Simulation summary

We ran HSE06 on the (1 0 0) surface of TlIn$_{4}$I$_{5}$ (Immm) (4.8 Å film) and found that its calculated minimum direct band gap is 3.351 eV.

When Ca2BiF (P21/c) is calculated with BEEF-vdW, the calculated minimum direct band gap is 1.086 eV.